Calculated properties

compound	symmetry	method	remark	formation energy referenced to the R3m phases of In2GaAl2P5 and B2GaAl2P5 [meV atom⁻¹]
InBGaAl2P5	R3m, no. 160	LDA	doubtful: it includes the strain energy of another functional's geometry	62.88